DFT results

Formula & Space group & System & Method & Remark & Result \\
\hline
tungsten selenide WSe2 & - & W knock-on, 2H form, one trajectory with 17.2 eV transferred to an atom bound to 6 selenium atoms, supercell of 150 atoms at 0 K on the r2SCAN+rVV10 lattice, initial momentum approx. 3° off [0001] and 48° off the direction toward a bonded neighbour, its line passing 0.2 Å from the Se site 4.9 Å further on & r²SCAN molecular dynamics & - & PKA displacement at t = 97.23 fs 2.05 Å; PKA displacement at t = 141.22 fs 2.64 Å; PKA displacement at t = 211.38 fs 2.97 Å; PKA displacement at t = 316.38 fs 2.60 Å; PKA displacement at t = 473.88 fs 2.36 Å \\
indium gallium arsenide InGaAs2 & - & In knock-on, CuAu-ordered zinc-blende lattice, recoiling atom coordinated by 4 As, 144-atom supercell at 0 K, launched roughly 3° away from [100] (56° from the nearest bonded neighbour), 1.9 Å impact parameter on the As atom 4.5 Å ahead, one trajectory, recoil energy 18.8 eV & r²SCAN molecular dynamics & - & PKA displacement at t = 7.02 fs 0.39 Å; PKA displacement at t = 11.11 fs 0.62 Å; PKA displacement at t = 15.31 fs 0.84 Å; PKA displacement at t = 21.85 fs 1.17 Å; PKA displacement at t = 33.38 fs 1.73 Å; PKA displacement at t = 50.39 fs 2.52 Å \\
MgO & Fm-3m & recoiling O atom, bonded to 6 Mg, 184-atom cell at 0 K, kicked about 3° off [211], 33° from pointing at a bonded neighbour, on a line that passes 1.1 Å from the Mg atom 1.8 Å ahead, one trajectory after a recoil of 42.8 eV & r²SCAN molecular dynamics & - & PKA displacement at t = 2.48 fs 0.56 Å; PKA displacement at t = 3.98 fs 0.88 Å; PKA displacement at t = 5.53 fs 1.19 Å; PKA displacement at t = 8.42 fs 1.68 Å; PKA displacement at t = 12.42 fs 2.28 Å; PKA displacement at t = 19.14 fs 2.66 Å \\
indium gallium zinc oxide InGaZnO4 & - & O knock-on, layered Ga/Zn-ordered structure (b < a < c), 2 Ga + 2 Zn bonded neighbours, 182-atom box, T = 0 K, kick [-0.03 -1 -0.16], 44° off the nearest bond direction, miss distance 0.7 Å to the Ga atom 3.9 Å ahead, single 17.2 eV run & r²SCAN molecular dynamics & may be off, as a trajectory didn't conserve energy well & PKA displacement at t = 28.67 fs 2.69 Å; PKA displacement at t = 43.31 fs 3.28 Å; PKA displacement at t = 64.56 fs 3.76 Å; PKA displacement at t = 94.89 fs 4.23 Å; PKA displacement at t = 138.84 fs 4.74 Å; PKA displacement at t = 209.36 fs 4.83 Å \\
InP & F-43m & recoiling In atom, bonded to 4 P, 144-atom cell at 0 K, kicked along [0.34 0.92 -1], 49° from pointing at a bonded neighbour, on a line that passes 1.0 Å from the In atom 4.0 Å ahead, one trajectory after a recoil of 14.3 eV & r²SCAN molecular dynamics & - & PKA displacement at t = 7.5 fs 0.37 Å; PKA displacement at t = 9.83 fs 0.48 Å; PKA displacement at t = 14.58 fs 0.70 Å; PKA displacement at t = 21.98 fs 1.04 Å; PKA displacement at t = 35.14 fs 1.59 Å; PKA displacement at t = 49.75 fs 2.14 Å \\
tungsten sulfide WS2 & - & S knock-on, 2H, struck atom bonded to 3 W, 168-atom supercell, T = 0 K, r2SCAN+rVV10 lattice, kick direction near 3° off [11-20], 47° from pointing at a bonded neighbour, straight-line path 0.2 Å from the S atom 3.2 Å in front, one run after a 24.8 eV kick & r²SCAN molecular dynamics & - & PKA displacement at t = 444.04 fs 3.40 Å; PKA displacement at t = 664.99 fs 2.82 Å \\
aluminum arsenide AlAs & F-43m & As knock-on, single 29.7 eV recoil along [-0.2 -1 -0.57] in a 144-atom cell at 0 K, 4-fold Al coordination, launched 29° from the vector to a bonded neighbour, initial line of flight passing 1.2 Å from the Al atom 2.1 Å ahead & r²SCAN molecular dynamics & - & PKA displacement at t = 6.49 fs 0.56 Å; PKA displacement at t = 7.82 fs 0.67 Å; PKA displacement at t = 12.03 fs 1.00 Å; PKA displacement at t = 18.39 fs 1.44 Å; PKA displacement at t = 27.73 fs 2.01 Å; PKA displacement at t = 40.52 fs 2.69 Å \\
Sb2Te3 & - & Te knock-on, tetradymite, 140-atom cell, T = 0 K, lattice relaxed with r2SCAN+rVV10, knock-on atom with 3 Sb neighbours, launched along [0.09 0.91 -1 0.08], 16° from pointing straight at a bonded neighbour, 0.8 Å miss distance from the Sb atom 2.9 Å ahead, one MD trajectory, recoil energy 17.2 eV & r²SCAN molecular dynamics & - & PKA displacement at t = 80.04 fs 1.86 Å; PKA displacement at t = 117.18 fs 2.23 Å; PKA displacement at t = 177.42 fs 2.67 Å; PKA displacement at t = 265.59 fs 2.86 Å; PKA displacement at t = 393.09 fs 2.45 Å; PKA displacement at t = 588.09 fs 1.41 Å \\